When a vacuum-separated HfO2 (110) slab containing 6 cation planes and constructed from the tetragonal structure (space group P42/nmc) (indexed on a 3.6 × 3.6 × 5.2 Å cell, with 3 H2O taken up on each face per 26 Å² cell) is calculated with one-shot HSE06 on r2SCAN+rVV10 orbitals and geometries (remark: the same calculation in r2SCAN+rVV10 missed its lab check), the specific surface energy (mean of both faces, relative to the crystal and free H2O at 0 K) is -0.4 J/m².

We ran r2SCAN+rVV10 on an isolated slab with 6 metal-atom layers built from bulk ferroelectric Pca21 ZrO2 in the (010) orientation (polar axis c, in-plane lattice relaxed, with areas as cut, bare) (remark: not checked against measurements) and found that its specific surface energy (mean of both faces) is 2.1 J/m², its total energy relative to the bulk m-phase (P21/c) is 613.8 meV per cation, its energy of the parent bulk crystal relative to the bulk monoclinic (P21/c) phase is 34.8 meV per cation and its unsigned vacuum potential jump ΔV_vac between opposite faces is 0.00 eV.

We ran r2SCAN+rVV10 on a free-standing (101) film of 8 cation layers cut from polar orthorhombic (Pca21) Hf0.5Zr0.5O2 (polar axis c, Hf and Zr in alternate planes, with 1 × (O replaced by N on the positive face and H⁺ added on the negative face) per 37 Å² cell) (remark: not checked against measurements) and found that its specific surface energy (mean of both faces, relative to the crystal and free NH3 and H2O at 0 K) is 2.3 J/m², its ΔE vs. bulk m-phase (P21/c) and free NH3 and H2O at 0 K is 700.0 meV per cation, its energy of the parent bulk crystal relative to the bulk monoclinic (P21/c) phase is 38.7 meV per cation and its reaction energy ΔE_r of the bare film with NH3, releasing H2O, per pair of charges placed on the faces (negative if exothermic) is 0.442 eV.